When InGa₂AlO₆ in Cm is calculated with DFT (PBEsol) (remark: doubtful), the direction-averaged hole mass mh (harmonic mean) is 4.200 m_e. We ran MS2 on W₂Mo₂S₇Se in Pm and found that its direction-averaged hole mass mh (harmonic mean) is 0.765 m_e.